Computed values

CdSbSe2I in C2/m, (100) surface, 13.5 Å film by PBEsol -> E_vac − E_CBM 4.77 eV
AlN in Fm-3m, Er substituting for Al, 12.5% Er by r2SCAN -> net spin magnetization integrated over the cell 3 μ_B, largest single-site spin moment (m_max) 2.799 μ_B
Br3Gd5O10Se2 in C2/m, Sb_Se, substitution level 1/4 by TASK -> net spin magnetization integrated over the cell 71 μ_B, largest single-site spin moment (m_max) 6.752 μ_B
Ag8Al in I4/mmm by PBEsol+D3(BJ) -> DOS near EF (about ±0.4 eV) 0.282 states/eV per atom
Cu2LaO2Te2Y in P4mm, neutral v_La, 32 atoms per supercell, pure elements as reference by SCAN (remark: doubtful: it includes the strain energy of another functional's geometry) -> defect formation energy 6.88 eV
Zr3Ti3NiSb2 in P31m, neutral Sb-on-Ti antisite, 27-atom cell by PBEsol -> DOS near EF (about ±0.4 eV) 0.870 states/eV per atom
Pt2S2SeTe in Cm, neutral Se_Te (site 2 of 2), 36-atom simulation cell by rev-vdW-DF2 -> DOS near EF (about ±0.4 eV) 0.207 states/eV per atom
InPd2SiSr in P4/nmm by r2SCAN -> heat of formation -0.76 eV atom⁻¹